Simulation summary

[PET-MAD (a learned potential)] O hopping along Si²⁺-NH(for O)-Si⁴⁺ at a Si(001)/SiO2 interface, model B (across 20: Si-O-Si 149°) with charge +1: defect formation energy relative to the atom in c-Si and an equally charged host = 3.35 eV, migration energy = 0.807 eV
[r²SCAN (CP2K, on a learned potential's structure)] Σ3 (112) twin boundary in tungsten with phosphorus replacing the host atom at the spacious site: grain boundary specific resistivity = 1.621 fΩ m²
[LDA (Quantum ESPRESSO, on a learned potential's structure)] Ir Σ11(113) grain boundary with H at interstitial sites 1 and 2, O substituted at the loose site and Si substituted at the tight site (2-fold supercell): segregation energy normalised per defect = -0.528 eV, γGB = -0.742 J m-2
[PET-MAD (a learned potential)] O/Pt(111) (30 L O2 at 400 K): differential E_ads(O) at final coverage = -0.794 eV, average E_ads of O = -1.58 eV
[PET-MAD (a learned potential)] Σ13(134) CSL boundary in Mo whose atomic site of large local volume is vacant: segregation energy normalised per defect = -2.13 eV, excess volume Vex = 0.193 Å
[PET-MAD (a learned potential)] O2 on 1 ML Cu/Co(0001) at an oxygen coverage of 1/4 ML: E_act (O2 diss.) = 0.00 eV, O2 adsorption energy (dissociative) = -1.44 eV
[PET-MAD (a learned potential, unrelaxed)] B for Si in the film (site 10, with 6 Ti and 1 Si as neighbours) at a contact of amorphous Ti0.50Si0.50 on Si, sample 17: segregation energy ΔE_seg vs. bulk = -0.759 eV
[a tunnelling model on r²SCAN (VASP, relaxed, force limit: 0.01)] Ga for Si in plane 3 (site 1, with 3 Ge and 1 Si as neighbours) at a contact of amorphous Ti0.50(Si,Ge)0.50 on Si0.5Ge0.5, sample 4: log10 of the specific contact resistivity in Ω·cm² = -9.24
[r2SCAN meta-GGA] Σ = 5 (210) coincidence-site-lattice boundary in Cu with S occupying interstitial void 1 in a 2-fold cell: segregation energy normalised per defect = -1.01 eV, γGB = 0.443 J m-2, excess volume Vex = 0.810 Å, grain boundary specific resistivity = 0.649 fΩ m²
[HSE06 + spin-orbit coupling] silicon contacted by amorphous Ti0.50Si0.50 (wide sample 7) with Sn in place of Si at site 1 of plane 3 (4 neighboring Si atoms): segregation energy ΔE_seg vs. bulk = 0.115 eV, ΔΦBn = -0.0637 eV
[r2SCAN meta-GGA] sample 22 of the junction between amorphous Ti0.50Si0.50 and the underlying Si with one Se atom in an interstice of the film (site 3, coordination shell of 1 Ti and 6 Si): volume expansion caused by the dopant = 14.0 Å3, residual energy following removal of the dopant impurity = 0.0018 eV, abs(ΔV) remaining after removal of the dopant = 0.20 Å3
[PET-MAD (a learned potential)] a Σ9(114) grain boundary in Mo with C in hole 2 and S for its roomy atom: segregation energy normalised per defect = -1.03 eV, γGB = 0.276 J m-2, excess volume Vex = 1.30 Å
[HSE06 + spin-orbit coupling] Se for Si in plane 5 (site 1, with 1 Ge and 3 Si as neighbours) at a contact of amorphous Ti0.33(Si,Ge)0.67 on Si0.5Ge0.5, sample 4: segregation energy ΔE_seg vs. bulk = -0.214 eV, ΔΦBn = -0.629 eV
[PET-MAD (a learned potential, unrelaxed)] sample 7 of the junction between amorphous Ti0.50Si0.50 and the underlying Si with one C atom in an interstice of the film (site 1, coordination shell of 2 Ti and 2 Si): segregation energy ΔE_seg vs. bulk = -0.881 eV
[r²SCAN (our DFT code)] O on the Pd(111)-supported Re monolayer with an interlayer of Os (slab strained by -2%): energy of adsorption of oxygen at 1/4 ML surface coverage = -3.54 eV, differential Ead of O (θ from 1/4 to 1/2 ML) = -3.56 eV, adsorption energy of oxygen on increasing the coverage from 1/2 to 1 ML = -3.26 eV, perpendicular O vibrational frequency at 1/4 ML = 555 cm⁻¹
[HSE06 (our DFT code, free layers: 2, layers: 4, vacuum ang: 18)] oxygen adsorbed on Sc(0001) strained by -4%: energy of adsorption of oxygen at 1/4 ML surface coverage = -6.69 eV, adsorbate-induced work function change at 1/4 ML = -0.09 eV
[PET-MAD (a learned potential)] Ru (20-23) GB with O interstitials at sites 1 and 3: segregation energy normalised per defect = -1.32 eV, excess volume Vex = 0.692 Å
[OrbMol (a learned potential, on PBE0 structures)] B(OH) + H3Si–SiH3 insertion reaction: reaction energy ΔE = -169.91 kJ mol⁻¹, S–T gap of the attacking species = 276.15 kJ mol⁻¹
[PET-MAD (a learned potential)] Σ13(134) Mo grain boundary with C at interstitial site 1: segregation energy normalised per defect = -1.56 eV, γGB = 0.755 J m-2, excess volume Vex = 0.210 Å
[r²SCAN (VASP, relaxed)] As-for-Si substitution at plane 3, site 3 (4-fold coordinated by Si) in a-Y0.33Si0.67-on-Si contact sample 4: segregation energy ΔE_seg vs. bulk = -0.429 eV, ΔΦBn = -0.644 eV, volume expansion caused by the dopant = 5.58 Å3
[LDA (SIESTA, unrelaxed, minimal basis)] Σ = 7 (111) twist boundary in Cu: grain boundary specific resistivity = 0.03326 fΩ m²
[r²SCAN (our DFT code, free layers: 2, k points: 12, layers: 4)] O adsorbed on monolayer Re on Os(0001): energy of adsorption of oxygen at 1/4 ML surface coverage = -3.70 eV, differential Ead of O (θ from 1/4 to 1/2 ML) = -3.59 eV, adsorption energy of oxygen on increasing the coverage from 1/2 to 1 ML = -3.33 eV, perpendicular O vibrational frequency at 1/4 ML = 542 cm⁻¹
[the mean of r²SCAN and BEEF-vdW] oxygen adsorbed on Re(0001) strained by +1.5%: energy of adsorption of oxygen at 1/4 ML surface coverage = -3.66 eV, differential Ead of O (θ from 1/4 to 1/2 ML) = -3.52 eV, adsorption energy of oxygen on increasing the coverage from 1/2 to 1 ML = -3.06 eV, adsorbate-induced work function change at 1/4 ML = 0.10 eV, perpendicular O vibrational frequency at 1/4 ML = 525 cm⁻¹, energy of interchanging the first and second layers of the O-covered surface = 0.00 eV per atom
[PET-MAD (a learned potential, unrelaxed)] P-for-Si substitution at plane 3, site 1 (4-fold coordinated by Si) in a-Ti0.33Si0.67-on-Si contact sample 1: segregation energy ΔE_seg vs. bulk = -0.2 eV
[r2SCAN meta-GGA] substitutional In on Si site 2 (2 Ge and 2 Si neighbors) in layer 3 of the a-Ti0.50(Si,Ge)0.50/Si0.5Ge0.5 interface (sample 9): volume expansion caused by the dopant = 2.40 Å3, residual energy following removal of the dopant impurity = 0.00039 eV, abs(ΔV) remaining after removal of the dopant = 0.15 Å3
[r²SCAN (CP2K, on a learned potential's structure)] Cu Σ5(210) GB with two C interstitials (sites 1 and 2) in a 3× supercell: grain boundary specific resistivity = 0.5423 fΩ m²
[r²SCAN (VASP, relaxed, spin orbit: False)] In-for-Si substitution at plane 2, site 1 (4-fold coordinated by Si) in a-Pt0.50Si0.50-on-Si contact sample 1: segregation energy ΔE_seg vs. bulk = -0.301 eV, ΔΦBn = -0.0967 eV, volume expansion caused by the dopant = 3.18 Å3
[CCSD(T) at the basis limit] CHCl + H3Si–SiH3 insertion reaction: barrier to insertion = 4.06 kJ mol⁻¹, reaction energy ΔE = -383.92 kJ mol⁻¹, S–T gap of the attacking species = 30.59 kJ mol⁻¹
[PET-MAD (a learned potential, unrelaxed)] silicon contacted by amorphous Ti0.50Si0.50 (wide sample 6) with As in place of Si at site 6 of plane 4 (4 neighboring Si atoms): segregation energy ΔE_seg vs. bulk = -0.0345 eV
[PET-MAD (a learned potential)] Si hopping along Si¹⁺-O-C(for Si⁴⁺) at a Si(110)/SiO2 interface, model A (across 8: Si-O-Si 135°) at -0.1% strain: energy difference for the hop (final minus initial) = -1.90 eV, migration energy = 0.0430 eV
[PET-MAD (a learned potential)] oxygen on the Pt(111)-supported Ru monolayer following 1000 L O2 exposure at 350 K: differential E_ads(O) at final coverage = -2.50 eV, average E_ads of O = -3.41 eV
[r²SCAN (VASP, relaxed)] S for Si in plane 2 (site 4, with 4 Si as neighbours) at a contact of amorphous Ti0.33Si0.67 on Si, sample 4: segregation energy ΔE_seg vs. bulk = -1.47 eV, ΔΦBn = -0.604 eV, volume expansion caused by the dopant = -1.89 Å3